| Crystal | Symmetry | System | Functional | Remark | Result |
|---|---|---|---|---|---|
| AlAs₂In₄P₃ | R3m, no. 160 | - | PET-OMat-S (machine-learned potential) | - | formation enthalpy -0.27 eV per atom |
| Ge₄SSe₂Te | Pm, no. 6 | +2.25% biaxial strain parallel to (001), zero out-of-plane strain | rVV10 | without LO-TO splitting | maximum zone-center phonon frequency (no LO-TO splitting) 275 cm-1 |
| HfO₆Pb₂Zr | I4mm, no. 107 | - | vdW-DF-cx | - | cell volume per atom 14.3 Å3/atom |
| Al₂O₅Zr | Cmcm, no. 63 | - | DFT (PBEsol) | - | orientationally averaged effective hole mass (harmonic average) 1.134 m0 |